DFT results

MoOCl* → MoO* + Cl* on Mo(321) / rev-vdW-DF2 / d(Mo–Cl) at the transition state for the bond being cleaved 2.94 Å / magnitude of the imaginary frequency at the transition state in the rigid-slab approximation 98 cm-1 / net Bader charge of the adsorbate at the transition state -1.31 e / ZPE difference between transition state and initial state -0.01 eV